First-principles data

ordered Ta$_{0.5}$Nb$_{0.5}$P (space group Pc) / DFT-PBEsol / density ρ 8.981 g cm⁻³ / average nearest-neighbor distance ⟨d$_{NN}$⟩ 2.514 Å / cell parameter a 4.690 Å / lattice parameter b 4.690 Å / c 6.113 Å / angle β between the conventional lattice vectors a and c 112.6 °
NaC (space group Immm) / DFT-PBEsol / frequency of the highest optical mode at Γ in the computed cell 1869 cm⁻¹